Computed values

orthorhombic (Pca2_1) Hf0.5Zr0.5O2(001) ferroelectric capacitor with Mo(110) electrodes at zero bias, single-domain ordered alloy 8 cation planes thick, atomically sharp interfaces, body-centered cubic molybdenum strained to the film, polarization measured from cubic fluorite, top contact with 1/2 additional hydrogen atoms per outermost cation by LDA on r2SCAN+rVV10 geometries (remark: not checked against measurements) → polarisation-induced change in mean electron barrier Δφn (both interfaces, up state minus down state) 0.26 eV, energy asymmetry between the polar states, E(Pup) − E(P_down) -0.16 J/m^2
orthorhombic (Pca2_1) Hf0.5Zr0.5O2(001) ferroelectric capacitor with W(110) electrodes at zero bias, single-domain ordered alloy 8 cation planes thick, atomically sharp interfaces, body-centered cubic tungsten strained to the film, polarization measured from cubic fluorite, top contact with 1/2 additional fluorine atoms per outermost cation by LDA on r2SCAN+rVV10 geometries (remark: not checked against measurements) → polarisation-induced change in mean electron barrier Δφn (both interfaces, up state minus down state) 0.14 eV, energy asymmetry between the polar states, E(Pup) − E(P_down) -0.18 J/m^2
wurtzite-type Al0.67Sc0.33N(0001) capacitor with Ti-terminated TiN(111) electrodes at zero bias, 8 cation planes thick, ordered alloy with zigzag chains of the rarer cation, rock-salt TiN strained to fit the film, abrupt single-domain model, with 1 N added for each outermost cation at its top interface by PBEsol on r2SCAN+rVV10 geometries (remark: not checked against measurements; the electrode is strained by up to 5.6%; an electrode reconstructed) → polarisation-induced change in mean electron barrier Δφn (both interfaces, up state minus down state) -0.45 eV, energy asymmetry between the polar states, E(Pup) − E(P_down) -3.13 J/m^2
tetragonal-phase (P4mm) BaTiO3(001) with RuO2-terminated SrRuO3(001) top and bottom contacts shorted together, 17 cation planes thick, ending in BaO, cubic perovskite SrRuO3 strained to fit the film, abrupt single-domain model, with Sr in place of all the outermost cations at its top interface by r2SCAN+rVV10 (remark: not checked against measurements; sensitive to spin) → polarisation-induced change in mean electron barrier Δφn (both interfaces, up state minus down state) -0.03 eV
MFM capacitor of tetragonal (P4mm) BaTiO3 (001) with its TiN(001) top and bottom electrodes shorted, 16 cation planes thick, ending in TiO2 below and BaO above, rock-salt TiN strained to fit the film, abrupt single-domain model by RPBE on r2SCAN+rVV10 geometries (remark: not checked against measurements; the electrode is strained by up to 6.1%; carriers spilled into the film in r2SCAN+rVV10, so barriers and fields reflect a pinned band edge, not the interface; rough, as the potential in the film isn't linear) → polarisation-induced change in mean electron barrier Δφn (both interfaces, up state minus down state) 0.16 eV
parallel-plate capacitor of wurtzite-type Al0.67Sc0.33N(0001) with both Pt(111) plates grounded, 8 cation planes thick, ordered alloy with zigzag chains of the rarer cation, fcc Pt strained to fit the film, abrupt single-domain model, with 1/3 N removed for each outermost cation at its top interface by PBEsol on r2SCAN+rVV10 geometries (remark: not checked against measurements; a band edge may be pinned at the Fermi level) → polarisation-induced change in mean electron barrier Δφn (both interfaces, up state minus down state) -0.88 eV
shorted capacitor of polar (Pca21) Hf0.5Zr0.5O2 (001) on W(110) and under Mo(110), 8 cation planes thick, ordered alloy, bcc W and bcc Mo strained to fit the film, abrupt single-domain model, polarization counted from cubic fluorite by TASK on r2SCAN+rVV10 geometries (remark: not checked against measurements; sensitive to the k-mesh) → polarisation-induced change in mean electron barrier Δφn (both interfaces, up state minus down state) -0.31 eV
TiN/o-Hf0.5Zr0.5O2/TiN stack in short circuit ((001)-oriented Pca2_1 film, Ti-terminated (111) electrodes), 8 cation planes thick, ordered alloy, rock-salt TiN strained to fit the film, abrupt single-domain model, polarization counted from cubic fluorite, with 1 O removed for each outermost cation at its top interface by LDA on r2SCAN+rVV10 geometries (remark: not checked against measurements; a band edge is near the Fermi level in r2SCAN+rVV10, so carriers may spill into the film) → polarisation-induced change in mean electron barrier Δφn (both interfaces, up state minus down state) -0.21 eV
MFM capacitor at 0 V (ferroelectric: Pca21 Hf0.5Zr0.5O2 (001), both electrodes: Si-terminated CoSi2 (001)), 8 cation planes thick, ordered alloy, fluorite-type CoSi2 strained to fit the film, abrupt single-domain model, polarization counted from cubic fluorite, with 1 O removed for each outermost cation at its top interface by PBEsol on r2SCAN+rVV10 geometries (remark: not checked against measurements; the electrode is strained by up to 5.1%) → polarisation-induced change in mean electron barrier Δφn (both interfaces, up state minus down state) -0.57 eV, energy asymmetry between the polar states, E(Pup) − E(P_down) 0.86 J/m^2
a shorted capacitor of tetragonal (P4mm) PbTiO3 (001) between SrO-ended SrRuO3(001) electrodes, 17 cation planes thick, ending in TiO2, cubic perovskite SrRuO3 strained to fit the film, abrupt single-domain model, with Hf in place of all the outermost cations at its top interface by PBEsol on r2SCAN+rVV10 geometries (remark: not checked against measurements; sensitive to spin; a band edge is near the Fermi level in r2SCAN+rVV10, so carriers may spill into the film; carriers spilled into the film in r2SCAN+rVV10, so barriers and fields reflect a pinned band edge, not the interface) → polarisation-induced change in mean electron barrier Δφn (both interfaces, up state minus down state) 0.40 eV
parallel-plate capacitor of wurtzite-type Al0.67Sc0.33N(0001) with both Al(111) plates grounded, 8 cation planes thick, ordered alloy with zigzag chains of the rarer cation, fcc Al strained to fit the film, abrupt single-domain model, with 1 N added for each outermost cation at its top interface by LDA on r2SCAN+rVV10 geometries (remark: not checked against measurements; an electrode reconstructed; a band edge is near the Fermi level in r2SCAN+rVV10, so carriers may spill into the film) → polarisation-induced change in mean electron barrier Δφn (both interfaces, up state minus down state) -0.75 eV
parallel-plate capacitor of wurtzite-type Al0.67Sc0.33N(0001) with both Mo(110) plates grounded, 8 cation planes thick, ordered alloy with zigzag chains of the rarer cation, bcc Mo strained to fit the film, abrupt single-domain model, with 1 N added for each outermost cation at its top interface by r2SCAN+rVV10 (remark: not checked against measurements; an electrode reconstructed) → polarisation-induced change in mean electron barrier Δφn (both interfaces, up state minus down state) -0.13 eV, energy asymmetry between the polar states, E(Pup) − E(P_down) -1.93 J/m^2, top-contact voltage for zero energy difference between opposite polarizations, to linear order 0.90 V
tetragonal P4mm PbTiO3(001) ferroelectric capacitor with Pt(001) electrodes under short-circuit boundary conditions, 16 cation planes thick, ending in TiO2 below and PbO above, fcc Pt strained to fit the film, abrupt single-domain model by TASK on r2SCAN+rVV10 geometries (remark: not checked against measurements; a band edge is near the Fermi level in r2SCAN+rVV10, so carriers may spill into the film) → polarisation-induced change in mean electron barrier Δφn (both interfaces, up state minus down state) 0.35 eV
orthorhombic (Pca2_1) Hf0.5Zr0.5O2(111) ferroelectric capacitor with Ru(0001) electrodes at zero bias, 6 cation planes thick, ordered alloy, hcp Ru strained to fit the film, abrupt single-domain model, polarization counted from cubic fluorite, with Nb in place of all the outermost cations and 1/2 O added for each outermost cation at its top interface by PBEsol on r2SCAN+rVV10 geometries (remark: not checked against measurements) → polarisation-induced change in mean electron barrier Δφn (both interfaces, up state minus down state) 0.10 eV, energy asymmetry between the polar states, E(Pup) − E(P_down) -0.48 J/m^2
tetragonal P4mm BaTiO3(001) ferroelectric capacitor with Ir(001) electrodes under short-circuit boundary conditions, 16 cation planes thick, ending in TiO2 below and BaO above, fcc Ir strained to fit the film, abrupt single-domain model by RPBE on r2SCAN+rVV10 geometries (remark: not checked against measurements; carriers spilled into the film in r2SCAN+rVV10, so barriers and fields reflect a pinned band edge, not the interface) → polarisation-induced change in mean electron barrier Δφn (both interfaces, up state minus down state) 0.74 eV
shorted capacitor of polar (Pca21) Hf0.5Zr0.5O2 (001) on Ti-ended TiN(111) and under W(110), 8 cation planes thick, ordered alloy, rock-salt TiN and bcc W strained to fit the film, abrupt single-domain model, polarization counted from cubic fluorite by PBEsol on r2SCAN+rVV10 geometries (remark: not checked against measurements) → polarisation-induced change in mean electron barrier Δφn (both interfaces, up state minus down state) 0.51 eV, energy asymmetry between the polar states, E(Pup) − E(P_down) -0.68 J/m^2